Calculations on CF4 on hydroxylated wz-ZnO(0001) with 5.6 nm⁻² bridging OH (coverage 0.92 per nm², intact) with HSE06-D3//r2SCAN+rVV10 (remark: not checked against measurements; the slab has an unscreened polarization field) yield an adsorption energy (negative if bound) of -0.19 eV. With DFT-HSE06, we obtain for Rh_Y in YAG (YAG) [Ia-3d] a distance from the Rh atom to its nearest neighbour, O (charge -1) of 2.33 Å, a displacement of the Rh atom from the lattice site (charge -1) of 0.09 Å, a distance from the Rh atom to its nearest neighbour, O (charge -2) of 2.05 Å and a displacement of the Rh atom from the lattice site (charge -2) of 1.05 Å. Calculations on dissolved Na in ZrC [Fm-3m] (rich limits set by the pure elements or spontaneous vacancies, ignoring other compounds) with PBEsol on r2SCAN geometries (remark: the same calculation in r2SCAN missed its lab check) yield an equilibrium activation energy of diffusion by Zr vacancies, from its most stable site (Zr-rich) of 9.99 eV and an equilibrium activation energy of diffusion by Zr vacancies, from its most stable site (C-rich) of 9.02 eV. Calculations on an ordered monolayer of the carboxylic acid C7HF5O2 (R-COOH → RCOO* + ½ H2, R = pentafluorophenyl) on clean Ir(111) (2.62 molecules per nm², 1 per cell) with BEEF-vdW on rev-vdW-DF2 geometries (remark: not checked against measurements; a thicker slab probably binds a little more strongly) yield a reaction energy per molecule (from the uncoated surface and the gas, negative if favourable) of -0.75 eV. With DD-RSH-CAM, we obtain for Pb_Ge in cristobalite-like germanium diselenide [I-42d] (remark: a charge may not be stable; a further charge may be stable) a highest stable charge of 2 e. With RPBE//r2SCAN+rVV10, we obtain for the reaction O-SnCl* + Sb(SiMe3)3 → O-Sn(Sb(SiMe3)2)* + SiMe3Cl (ligand swap with a co-reactant; following O-H* + SnCl2 → O-SnCl* + HCl; the grafted Sn is bonded to one O and one OH of the surface) on low-cristobalite SiO2(101) with 4.9 single silanol groups per square nanometre (1.63 nm² cell) (remark: not checked against measurements) an adsorption energy before reaction (negative if bound) of 0.02 eV, a reaction energy (from the separated reactants to the separated products) of 0.14 eV, a reaction energy (from the separated reactants to the adsorbed products, before desorption) of 0.63 eV and a desorption energy of the gaseous product of -0.49 eV. Calculations on an ordered monolayer of the carboxylic acid C5H10O2 (R-COOH → RCOO* + ½ H2, R = butyl) on clean Ti(0001) (3.85 molecules per nm², 2 per cell) with BEEF-vdW on rev-vdW-DF2 geometries (remark: this kind of calculation missed its lab check; r2SCAN+rVV10's magnetism here may be an artefact; such changes were mostly too negative; a carboxylate has bent over, and binds through its carbon too; without spin, though the layer may be magnetic) yield a change in work function on coating of -1.38 eV. Calculations on a surface Zr atom (bonded to 6 O, and to C of the adsorbate; 0.8 Å below the adsorbate-free surface's top heavy atom) beside intact adsorbed AlEt3 on ZrO2(-111) (monoclinic, clean surface) (coverage 0.75 per nm²) with HSE06 ΔSCF on r2SCAN+rVV10 geometries (remark: its lab check passed, but had no case like this; its calibration, in a metal, may not carry over; less sure for a transition metal in a compound) yield a core-level Zr 3d5/2 binding energy (from the vacuum level of the adsorbate-free surface, calibrated to one measured line) of 186.77 eV. Calculations on a polar o-phase (Pca21) HfO2 (100) film with 6 layers of metal ions and vacuum on both sides (polar axis c, with 1 × (O added as a peroxide) on each face per 25 Å² cell) with LDA on r2SCAN+rVV10 geometries (remark: not checked against measurements; the bare film is only metastable) yield an energy change from the bare film (per O added as a peroxide, taking up O2, negative if favorable) of -0.384 eV. Calculations on the etch step (*Ge)3GeBr + Cl2(g) → (*Ge)2GeBrCl + *GeCl (Cl2 breaking the Ge-Ge back bond) on Ge(111) capped by a monolayer of Br, one on each topmost Ge (1.25 nm² cell) with RPBE//r2SCAN+rVV10 (remark: not checked against measurements; other bonds change too) yield a reaction energy (from the separated reactants to the product) of -0.49 eV. With r2SCAN on HSE06 geometries, we obtain for an Al_Si-Ti_Si pair in β-silicon nitride (charge 0, spin 1/2, about C1 symmetry, nucleus: N with 2 Si at 1.77 Å and 1 Al at 1.90 Å, with the most spin) (remark: in a test radical the isotropic part was over 25% off the all-electron value) an isotropic ¹⁴N hyperfine coupling a of 38.7 MHz and an axial ¹⁴N hyperfine coupling b (A∥ = a + 2b) of 30.3 MHz. Calculations on the reaction Si-H* + SiH(NMe2)3 → Si-SiH(NMe2)2* + HNMe2 (ligand exchange on a hydrogen-ended surface) on Si(111), with one H on each top Si atom (1.15 nm² cell) with HSE06-D3(BJ)//r2SCAN+rVV10 (remark: not checked against measurements) yield an adsorption energy before reaction (negative if bound) of -0.66 eV, a reaction energy (from the separated reactants to the separated products) of 0.01 eV, a reaction energy (from the separated reactants to the adsorbed products, before desorption) of -0.42 eV and a desorption energy of the gaseous product of 0.43 eV. With DD-r2SCAN + one-dimensional multiphonon theory with HSE06 coupling, we obtain for Fe_La in hexagonal lanthanum oxide (net spin 6 μB at charge +1 and 5 μB at charge 0) (remark: the host also self-traps holes; from an extrapolated curve; such values missed their lab check badly, and real capture can be far faster) a direct multiphonon capture cross-section at 300 K (hole capture at charge 0) of 5.8e-15 cm². Calculations on a Zn atom (bonded to 3 O; to 4 O without the defect; 2.74 Å from the defect) at interstitial H (charge -1; as a hydroxyl; nearest metals Zn at 2.2 Å, In at 2.5 Å, Zn at 2.5 Å, Zn at 2.6 Å and Zn at 2.7 Å) in indium zinc oxide (amorphous, 1 In per 2 Zn) with LAK on r2SCAN geometries (remark: such values missed their lab check; a learned potential made the glass; it may ionize in a larger cell; metals trap two of the electrons, and in HSE06 such forms are almost never as stable as charge +1; includes a lasting rearrangement of the glass) yield a quadrupole coupling C_Q of ⁶⁷Zn of 8.7 MHz. With r2SCAN+rVV10, we obtain for a theta-Al2O3 (001) slab model (space group C2/m, 4 cation layers, no substrate) (indexed on a 11.8 × 2.9 × 5.6 Å cell, bare) (remark: not checked against measurements; it may have no barrier to the lower form; only metastable) a mean cation Bader charge in cation layer 1 (counted from the face with the higher vacuum level) of 2.49 e, a mean cation Bader charge in cation layer 2 (counted from the face with the higher vacuum level) of 2.50 e, a mean cation Bader charge in cation layer 3 (counted from the face with the higher vacuum level) of 2.50 e and a mean cation Bader charge in cation layer 4 (counted from the face with the higher vacuum level) of 2.49 e. Calculations on an O atom (bonded to 2 In and 1 Ga; 3.94 Å from the defect) at an O vacancy holding one H (charge -1; as H on metal; the missing O was bonded to 3 In and 1 Zn; nearest metals In at 1.7 Å, Zn at 1.7 Å, In at 2.1 Å, In at 2.5 Å and Ga at 3.6 Å) in non-crystalline InGaZnO4 with DFT-r2SCAN (remark: not checked against measurements; a learned potential made the glass; it may ionize in a larger cell; metals trap two of the electrons, and in HSE06 such forms are almost never as stable as charge +1; without the cell's charged background, about 0.2 eV higher per unit of positive charge; with the core hole its sign may differ) yield an initial-state O 1s binding-energy shift (relative to its element's mean in the defect-free film) of 0.00 eV and an initial-state O 1s binding-energy shift (relative to the same atom without the defect) of 0.16 eV.